Simulation summary

Pb4TiO6 (Cc) by r2SCAN -> electron effective mass m* 1.10 m₀
monoclinic BeZn2Cl6 (C2/c) by r²SCAN+rVV10 -> electron effective mass m* 0.52 m₀
monoclinic Ca2Rb2Si3O9 (Pc) by r2SCAN -> electron effective mass m* 0.51 m₀
Cr2VSe4 (C2/m) by r2SCAN -> electron effective mass m* 1.60 m₀
monoclinic C18H8Cl4O2 (C2/c) by r²SCAN+rVV10 -> electron effective mass m* 2.80 m₀
triclinic Li2Pb9P12O40 (P-1) by r2SCAN -> electron effective mass m* 1.40 m₀
orthorhombic HgCs2Br4 (Pnma) by r²SCAN+rVV10 -> electron effective mass m* 0.58 m₀
monoclinic DySm2Na3Se6 (C2/m) by r²SCAN+rVV10 -> electron effective mass m* 0.49 m₀
trigonal Ca3Se2S (P-3m1) by r²SCAN+rVV10 -> electron effective mass m* 0.41 m₀
YAgSnTe3 (Cmcm) by r²SCAN+rVV10 -> electron effective mass m* 0.34 m₀
KPbMoF6 (P-31c) by r²SCAN+U -> electron effective mass m* 3.80 m₀
NH4NaSO4·2H2O (P212121) by r²SCAN+rVV10 -> electron effective mass m* 0.55 m₀
monoclinic MgBiBaF7 (P21/c) by r2SCAN -> electron effective mass m* 2.70 m₀
trigonal TaPaCaS6 (P-31c) by r²SCAN+rVV10 -> electron effective mass m* 6.10 m₀
Sb2(PO4)3 (R-3) by r2SCAN -> electron effective mass m* 1.90 m₀
AgNbTeO6 (P-31c) by r2SCAN -> electron effective mass m* 0.74 m₀